Simulation summary

Pd9Si2Sb (space group P4/mmm)
functional: r2SCAN meta-GGA
L* (CIELAB colour): 84
a* (CIELAB colour): -1
colour coordinate b*: 1
chroma C*: 1

LaMgIn (space group Imma)
functional: r2SCAN meta-GGA
L* (CIELAB colour): 83
a* (CIELAB colour): 0.00
colour coordinate b*: 7
chroma C*: 7

Ba2AuSn3 (space group Fmmm)
functional: r2SCAN meta-GGA
L* (CIELAB colour): 73
a* (CIELAB colour): 1
colour coordinate b*: 5
chroma C*: 6

Mg4PdAu5 (space group P4/mmm)
functional: r2SCAN meta-GGA
L* (CIELAB colour): 90
a* (CIELAB colour): 1
colour coordinate b*: 2
chroma C*: 2

Sc2Rh4GeSi (space group Amm2)
functional: r2SCAN meta-GGA
L* (CIELAB colour): 74
a* (CIELAB colour): 1
colour coordinate b*: 5
chroma C*: 5

SrY3S4 (space group Cmmm)
functional: r2SCAN meta-GGA
L* (CIELAB colour): 81
a* (CIELAB colour): -1
colour coordinate b*: 69
chroma C*: 69

Mg5IrAg4 (space group P4/mmm)
functional: r2SCAN meta-GGA
L* (CIELAB colour): 87
a* (CIELAB colour): -2
colour coordinate b*: -1
chroma C*: 2

RhPt2 (space group P-3m1)
functional: r2SCAN meta-GGA
L* (CIELAB colour): 90
a* (CIELAB colour): 1
colour coordinate b*: 3
chroma C*: 3

Ru2TiIn (space group P4/mmm)
functional: r2SCAN meta-GGA
L* (CIELAB colour): 79
a* (CIELAB colour): -1
colour coordinate b*: 0.00
chroma C*: 1

SrAgAl3 (space group Cmcm)
functional: r2SCAN meta-GGA
L* (CIELAB colour): 79
a* (CIELAB colour): 0.00
colour coordinate b*: 5
chroma C*: 5

Ba8PdPt3 (space group R-3m)
functional: r2SCAN+rVV10
L* (CIELAB colour): 70
a* (CIELAB colour): -12
colour coordinate b*: 19
chroma C*: 22

Y2RuPdAl4 (space group Amm2)
functional: r2SCAN meta-GGA
L* (CIELAB colour): 77
a* (CIELAB colour): 2
colour coordinate b*: 4
chroma C*: 5

Mg2Ir3P (space group R-3m)
functional: r2SCAN meta-GGA
L* (CIELAB colour): 80
a* (CIELAB colour): 3
colour coordinate b*: -2
chroma C*: 3

V-phase Nb4Ni4Si7
functional: r2SCAN meta-GGA
L* (CIELAB colour): 76
a* (CIELAB colour): 0.00
colour coordinate b*: 9
chroma C*: 9

NiRh3 (space group P4/mmm)
functional: r2SCAN meta-GGA
L* (CIELAB colour): 91
a* (CIELAB colour): 0.00
colour coordinate b*: 2
chroma C*: 2

Mg3Au4Ga4 (space group Immm)
functional: r2SCAN meta-GGA
L* (CIELAB colour): 85
a* (CIELAB colour): 2
colour coordinate b*: 2
chroma C*: 3

Y5AgZn2 (space group I4/mcm)
functional: r2SCAN meta-GGA
L* (CIELAB colour): 82
a* (CIELAB colour): 1
colour coordinate b*: 12
chroma C*: 12

Sr2Pt4In3Ge (space group P-4m2)
functional: r2SCAN meta-GGA
L* (CIELAB colour): 83
a* (CIELAB colour): 0.00
colour coordinate b*: 11
chroma C*: 11

La2RhPtGe4 (space group Amm2)
functional: r2SCAN meta-GGA
L* (CIELAB colour): 73
a* (CIELAB colour): -1
colour coordinate b*: 3
chroma C*: 3

LiLuCu2As2 (space group P-3m1)
functional: r2SCAN meta-GGA
L* (CIELAB colour): 73
a* (CIELAB colour): 2
colour coordinate b*: 0.00
chroma C*: 2

V2Co2Pd (space group P4/mbm)
functional: r2SCAN meta-GGA
L* (CIELAB colour): 83
a* (CIELAB colour): -1
colour coordinate b*: -2
chroma C*: 2

Cu3MgFe4O12 (space group Im-3)
functional: r2SCAN+U
L* (CIELAB colour): 58
a* (CIELAB colour): 3
colour coordinate b*: -5
chroma C*: 6

Ca2MgZn16 (space group R3m)
functional: r2SCAN meta-GGA
L* (CIELAB colour): 87
a* (CIELAB colour): -1
colour coordinate b*: -2
chroma C*: 3

ScAu4ZnAl2 (space group R-3m)
functional: r2SCAN meta-GGA
L* (CIELAB colour): 82
a* (CIELAB colour): 1
colour coordinate b*: 2
chroma C*: 2